C4HfZr3 (space group R-3m, no. 166); r²SCAN; elongation of the equilibrium shape 1; flatness of the equilibrium shape 1; share of the equilibrium shape on its main form of face 100 %; mean surface energy of the equilibrium shape 1.76 J/m²; formation energy of a 5 nm particle -0.810 eV per atom; sphericity of the equilibrium shape 0.81
TaW7 (space group P4/mmm, no. 123); r²SCAN; elongation of the equilibrium shape 1.01; flatness of the equilibrium shape 1; mean surface energy of the equilibrium shape 3.62 J/m²; formation energy of a 5 nm particle 0.400 eV per atom; sphericity of the equilibrium shape 0.96; share of the equilibrium shape on {001} 0.0 %
CsGe6Nb24Te24 (space group P2/m, no. 10); r2SCAN+rVV10; elongation of the equilibrium shape 6.36; flatness of the equilibrium shape 1.13; share of the equilibrium shape on its main form of face 38 %; mean surface energy of the equilibrium shape 0.24 J/m²; formation energy of a 5 nm particle -0.547 eV per atom; sphericity of the equilibrium shape 0.65
GeN3Sc4 (space group P63/mmc, no. 194); r²SCAN; elongation of the equilibrium shape 1.63; flatness of the equilibrium shape 1; share of the equilibrium shape on its main form of face 56 %; mean surface energy of the equilibrium shape 1.70 J/m²; formation energy of a 5 nm particle -1.640 eV per atom; sphericity of the equilibrium shape 0.91
CsCe12O24 (space group P-3m1); r²SCAN; elongation of the equilibrium shape 1; flatness of the equilibrium shape 2.29; share of the equilibrium shape on its main form of face 54 %; mean surface energy of the equilibrium shape 0.59 J/m²; formation energy of a 5 nm particle -3.543 eV per atom; sphericity of the equilibrium shape 0.76
Ag2BF6 (space group Pmc21, no. 26); r²SCAN; elongation of the equilibrium shape 1.18; flatness of the equilibrium shape 1.07; share of the equilibrium shape on its main form of face 32 %; mean surface energy of the equilibrium shape 0.26 J/m²; formation energy of a 5 nm particle -2.054 eV per atom; sphericity of the equilibrium shape 0.94
O2SnV (space group R-3m, no. 166); r²SCAN; elongation of the equilibrium shape 1; flatness of the equilibrium shape 1.55; share of the equilibrium shape on its main form of face 37 %; mean surface energy of the equilibrium shape 0.54 J/m²; formation energy of a 5 nm particle -1.820 eV per atom; sphericity of the equilibrium shape 0.88
Cu6MgO8 (space group Fm-3m, no. 225); r²SCAN; elongation of the equilibrium shape 1; flatness of the equilibrium shape 1; mean surface energy of the equilibrium shape 0.79 J/m²; formation energy of a 5 nm particle -0.916 eV per atom
BaCaO2 (space group Pnma, no. 62); r2SCAN+rVV10; elongation of the equilibrium shape 1.04; flatness of the equilibrium shape 1.04; share of the equilibrium shape on its main form of face 33 %; mean surface energy of the equilibrium shape 1.00 J/m²; formation energy of a 5 nm particle -2.858 eV per atom; sphericity of the equilibrium shape 0.94
Ba7Zn2In4Sn6Br2 (space group R-3m); r2SCAN+rVV10; elongation of the equilibrium shape 1; flatness of the equilibrium shape 4.72; share of the equilibrium shape on its main form of face 73 %; mean surface energy of the equilibrium shape 0.29 J/m²; formation energy of a 5 nm particle -0.813 eV per atom; sphericity of the equilibrium shape 0.62
La5RhTe4 (space group C2/m, no. 12); r2SCAN+rVV10; elongation of the equilibrium shape 1.05; flatness of the equilibrium shape 1.14; share of the equilibrium shape on its main form of face 61 %; mean surface energy of the equilibrium shape 0.60 J/m²; formation energy of a 5 nm particle -1.426 eV per atom
Cs2GeSe3 (space group Cmce); r2SCAN+rVV10; elongation of the equilibrium shape 1.12; flatness of the equilibrium shape 1.78; share of the equilibrium shape on its main form of face 47 %; mean surface energy of the equilibrium shape 0.16 J/m²; formation energy of a 5 nm particle -0.937 eV per atom